Simulation summary

Task: estimate the r2SCAN meta-GGA result for Sr3YScO6 [R-3c].
Answer: energy above competing phases 29 meV/atom

Task: estimate the r2SCAN meta-GGA result for Pt2GaPb2 [P-3m1].
Answer: formation energy -0.35 eV/atom

Task: estimate the r2SCAN+rVV10 result for the Ta7Mo2Sn (001) surface [P4/nmm, tetragonal].
Answer: work function 4.31 eV

Q: What does DFT (PBEsol) give for a contact with 2 atomic layers of MgS sandwiched between Ca and InP(110)?
A: The work of separation is 1.15 J/m².

Task: estimate the DFT code (r2SCAN) result for GaP, doped with 10^17.3 cm⁻³ Be, grown at 750 °C with anion share 0.45 (remark: an upper limit).
Answer: log10 of the compensating charge per cm³ 12

Q: What does r2SCAN+D4 give for the BOCl (100) surface [P21/c, monoclinic]?
A: The surface energy is 0.10 J/m2.

Q: What does r2SCAN meta-GGA give for Li4Sr3AlP2 [R3m, rhombohedral]?
A: The net magnetic moment is 0.02 μB/atom.

Q: What does r2SCAN meta-GGA give for monoclinic-phase HfO2 after insertion of 2 nitrogen and 1 oxygen atoms (structure no. 378580)?
A: The energy from the start is -0.08 eV.

Task: estimate the DFT code (PBE) result for the Σ = 5 (310) CSL boundary in Ni with B and Nb segregants.
Answer: boundary energy -0.636 J/m², segregation energy -1.17 eV per solute and embrittling potency -0.554 eV per solute

Q: What does r2SCAN meta-GGA give for ThAsSe [P4/nmm]?
A: The volume is 24.4 Å³/atom.

Task: estimate the a learned potential, on slabs that it relaxed and DFT didn't result for PrNi2P2 [I4/mmm, tetragonal].
Answer: mean surface energy of the equilibrium shape, from slabs that a learned potential relaxed and DFT didn't 1.44 J/m², share of the equilibrium shape on its main form of face, from slabs that a learned potential relaxed and DFT didn't 56 %, flatness of the equilibrium shape, from slabs that a learned potential relaxed and DFT didn't 1.34, elongation of the equilibrium shape, from slabs that a learned potential relaxed and DFT didn't 1 and sphericity of the equilibrium shape, from slabs that a learned potential relaxed and DFT didn't 0.92

Task: estimate the VASP (PBE) result for Ag/Pd(100) (ε = +2%, T = 300 K, F = 1 ML/s).
Answer: terrace barrier 0.507 eV, descent barrier 0.491 eV, log10 of the islands per cm² 12.96, seed left bare at 1 ML 17.6 % and atoms swapped into the seed 0.0 %